{"compound": "Ge4Se3S", "space_group": "P-1", "system": "B on Se's site, an ordered alloy, on the 2i site with 3 Ge neighbours at a mean 2.56 Å", "method": "r²SCAN+rVV10", "remark": "this charge state isn't settled", "nearest-neighbour B–Se distance, charge state +3 [Å]": 2.01, "off-center displacement of B (charge state +3) [Å]": 3.14, "nearest-neighbour B–Se distance, charge state +1 [Å]": 2.09, "off-center displacement of B (charge state +1) [Å]": 1.29, "nearest-neighbour B–Ge distance, charge state -1 [Å]": 2.10, "off-center displacement of B (charge state -1) [Å]": 0.28}
{"compound": "monoclinic As2Se3", "space_group": "P21/c", "system": "B on As's site, on the 4e site with 3 Se neighbours at a mean 2.42 Å", "method": "r²SCAN+rVV10", "nearest-neighbour B–Se distance, charge state 0 [Å]": 1.96, "off-center displacement of B (charge state 0) [Å]": 0.98}
{"compound": "γ-InSe", "space_group": "R3m", "system": "interstitial B", "method": "DD-RSH-CAM", "remark": "this charge state isn't settled", "nearest-neighbour B–Se distance, charge state +3 [Å]": 1.99, "nearest-neighbour B–Se distance, charge state +1 [Å]": 1.96, "nearest-neighbour B–Se distance, charge state 0 [Å]": 1.83, "nearest-neighbour B–Se distance, charge state -1 [Å]": 1.87}
{"compound": "cristobalite-like germanium(IV) selenide", "space_group": "I-42d", "system": "B on the Se site", "method": "r²SCAN+rVV10", "nearest-neighbour B–Se distance, charge state -1 [Å]": 1.91, "off-center displacement of B (charge state -1) [Å]": 1.31, "nearest-neighbour B–Se distance, charge state -3 [Å]": 1.83, "off-center displacement of B (charge state -3) [Å]": 0.49}